crystal, space group, method, result
PtSe2, "R-3m, #166", r2SCAN+rVV10, mean phonon frequency 166 cm-1; Debye temperature of the mean phonon frequency 319 K; widest phonon gap 0 cm-1; zero point energy 30.9 meV/atom; isochoric specific heat at 298 K 0.200 J/(g K)
RhMnSrO6, "P312, #149", r2SCAN, mean phonon frequency 365 cm-1; Debye temperature of the mean phonon frequency 701 K; widest phonon gap 70 cm-1; zero point energy 67.9 meV/atom; isochoric specific heat at 298 K 0.496 J/(g K)
Sr2Zn2Sb2O, P63/mmc, r2SCAN, mean phonon frequency (Sr) 107 cm-1; mean phonon frequency (Zn) 150 cm-1; mean phonon frequency (Sb) 114 cm-1; mean phonon frequency (O) 318 cm-1
NdNi2Ge2, I4/mmm, r2SCAN, mean phonon frequency (Nd) 109 cm-1; mean phonon frequency (Ni) 162 cm-1; mean phonon frequency (Ge) 176 cm-1